* tetragonal LiCaN₄ (P4/mmm): r2SCAN meta-GGA formation energy -0.47 eV per atom
* orthorhombic silicon dicarbide (Pbam): r2SCAN+rVV10 formation energy -0.01 eV per atom
* monoclinic nickel phosphorus trisulfide (C2/m): r2SCAN+rVV10 formation energy -0.43 eV per atom
* CsZn2Bi2 (I4/mmm): r2SCAN meta-GGA formation energy -0.25 eV per atom
* orthorhombic MgBe₂O₃ (Cmc2₁): r2SCAN meta-GGA formation energy -2.92 eV per atom
* orthorhombic ScIrSeS₂ (Pnma): r2SCAN meta-GGA formation energy -1.16 eV per atom
* cubic TlSnO₃ (Pm3̄m): r2SCAN+rVV10 formation energy -1.24 eV per atom
* triclinic MnSnGeO₅ (P1̄): r2SCAN+U formation energy -1.96 eV per atom
* cubic TiWRe₂ (Fm3̄m): r2SCAN meta-GGA formation energy -0.40 eV per atom
* orthorhombic Au₃Ga (Cmce): r2SCAN meta-GGA formation energy -0.06 eV per atom
* orthorhombic YInTe₃ (Fddd): r2SCAN meta-GGA formation energy -0.98 eV per atom
* rhombohedral La₆Mg₂P₃S₄ (R3̄m): r2SCAN+rVV10 formation energy -1.96 eV per atom
* tetragonal stannous fluoroborate (I4/m): HSE06+D3 formation energy -2.82 eV per atom
* orthorhombic TiNb₅SnTe (Fmmm): r2SCAN+rVV10 formation energy -0.31 eV per atom
* trigonal Pb₂As (P3̄m1): optB86b-vdW formation energy 0.04 eV per atom
* cubic Sc₈N₇ (Fm3̄m): r2SCAN meta-GGA formation energy -2.04 eV per atom
* monoclinic LiNb₁₃O₃₃ (C2/m): r2SCAN meta-GGA formation energy -2.86 eV per atom
* Ba2Sn3O8 (R-3m): r2SCAN meta-GGA formation energy -2.22 eV per atom
* fresnoite-type K₂V₃O₈: HSE06 hybrid DFT formation energy -2.49 eV per atom
* triclinic Li₈TaO₆ (P1̄): r2SCAN meta-GGA formation energy -2.19 eV per atom
* beta-germanium nitride (P6₃/m): HSE06 hybrid DFT formation energy -0.09 eV per atom; vs expt.: Ge3N4 (phase not stated): formation enthalpy = -68.2 kJ/mol (298 K)
* Ge3SiO8 (P21/c): r2SCANh formation energy -2.09 eV per atom
* rhombohedral AuIrS₂ (R3̄m): HSE06 hybrid DFT formation energy -0.50 eV per atom
* MgAuSb (I-4c2): r2SCAN meta-GGA formation energy -0.35 eV per atom
* tetragonal Li₂AlNb₂VO₁₀ (I4/m): r2SCAN meta-GGA formation energy -2.71 eV per atom
* orthorhombic Al₃ReO₈ (Cmmm): r2SCAN meta-GGA formation energy -2.63 eV per atom
* cubic Au₃Al (Pm3̄m): r2SCAN meta-GGA formation energy -0.17 eV per atom
* LiHoMgWN4 (P21/c): r2SCAN meta-GGA formation energy -1.17 eV per atom
* trigonal As₂Te (P3̄m1): r2SCAN+D4 formation energy 0.05 eV per atom
* rhombohedral InAl₃O₆ (R3): r2SCAN meta-GGA formation energy -2.90 eV per atom
* rhombohedral Sc₂CSe (R3̄m): r2SCAN meta-GGA formation energy -1.38 eV per atom
* hexagonal Er₅Ga₃ (P6₃/mcm): r2SCAN+rVV10 formation energy -0.59 eV per atom